According to r²SCAN, Ba4SSe3 [Cmmm, orthorhombic] (remark: doubtful) has an electron band mass of 0.43 m₀.

According to HSE, ZrTi2S5Se [Cm, monoclinic] (remark: doubtful) has an electron band mass of 0.63 m₀.

At the GGA-PBEsol level, Mg2Sn2Se3Te [Cm] (remark: doubtful: the gap is so narrow that the bands may be inverted) shows an electron band mass of 0.25 m₀.

According to r²SCAN, Cd3HgZn2Te6 [Cm, monoclinic] has an electron band mass of 0.08 m₀.

According to HISS+SOC, Ba3GeO [Imma, orthorhombic] has an electron band mass of 0.17 m₀.

According to r²SCAN, Rb2Ag2ThO4 [C2/m, monoclinic] has an electron band mass of 0.61 m₀.

At the GGA-PBEsol level, AgRb2GaF6 [P-3m1, trigonal] shows an electron band mass of 0.61 m₀.

According to HSE, Zr2CN4 [P-3m1, trigonal] has an electron band mass of 0.71 m₀.